crystal & symmetry & theory & bulk modulus B$_0$ [GPa] \\
\hline
Ca6Au5Bi & Cmmm & r2SCAN meta-GGA & 51 \\
Nb2PdPt & Cmmm & r2SCAN meta-GGA & 227 \\
Zr$_3$TaMn$_8$ & Cm, No. 8 & r2SCAN meta-GGA & 82 \\
Mg$_8$Ag$_2$Sn & Imm2, No. 44 & r2SCAN meta-GGA & 49 \\
La$_3$Rh$_3$Ga & Cmcm, No. 63 & r2SCAN meta-GGA & 88 \\
ScMgZr$_2$C & P4/mmm, No. 123 & r2SCAN meta-GGA & 112 \\
Rh$_2$PtZn$_3$ & P$\bar{3}$m1, No. 164 & r2SCAN meta-GGA & 199 \\
Sc$_2$TiRh$_3$ & Cmmm, No. 65 & r2SCAN meta-GGA & 159 \\
SiAs2Te4 & R-3m & r2SCAN+rVV10 & 40 \\
CsLaFeZr6Cl18 & P-31c & r2SCAN+rVV10 & 21 \\
La6Mg23Ru & Fm-3m & r2SCAN meta-GGA & 40 \\
Nb2BAs & P63/mmc & r2SCAN meta-GGA & 199 \\